HgTl (110) (Pm-3m, No. 221), 10.6 Å slab | vdW-DF (remark: doubtful) | mean density of states in a window of roughly ±0.2 eV centred on EF: 0.598 states/eV per atom
Ag5Al3 (100) (C2/m, No. 12), 13.9 Å slab | PBEsol | mean density of states in a window of roughly ±0.2 eV centred on EF: 0.291 states/eV per atom
Hf4VN4 (I4/m, No. 87) | HSE06 | mean density of states in a window of roughly ±0.2 eV centred on EF: 0.266 states/eV per atom
LaZnNiGe2 (100) (I-4m2, No. 119), 4.1 Å slab | r2SCAN+rVV10 | mean density of states in a window of roughly ±0.2 eV centred on EF: 0.362 states/eV per atom